Within LDA, orthorhombic PtTiGe$_2$ in Pmc2$_1$, No. 26 (remark: doubtful: it includes the strain energy of another functional's geometry) is found to have an E$_{form}$ of -0.49 eV atom⁻¹. Within r²SCAN, the neutral Mo vacancy in orthorhombic MoTi$_3$Si$_4$ in Cmc2$_1$, No. 36 (simulation box of 32 atoms) is found to have an average outward displacement of the defect's nearest neighbors of -0.089 angstrom and a maximum change in position of a host atom of 0.129 angstrom. Within BLYP, Mg on the Al site (next to 4 Sb) in trigonal Al$_2$GaPSb$_2$ in P3m1, No. 156 (1 in every 18 substituted) (remark: doubtful: it includes the strain energy of another functional's geometry) is found to have a substitution energy E$_{sub}$ of 0.64 eV. Within r2SCAN+rVV10, rhombohedral Ga$_3$AlMn$_3$YO$_{12}$ in R-3, No. 148 (remark: not the ground state) is found to have a net magnetic moment μ of 0.60 Bohr magnetons per atom.